Computed values

According to SevenNet-l3i5 (machine-learned potential), sulfur replacing carbon (site 1 of 3) in Zr3C2N [P-31m] (1 in 12) has an energy of substitution of -1.4 eV.

At the DFT (PBEsol) level, a neutral vacant arsenic site in Al2InP2As [Imm2] (30-atom cell) shows an average displacement of first-nearest-neighbor atoms away from the defect site of -0.225 Å and a largest host-atom relaxation distance of 0.541 Å.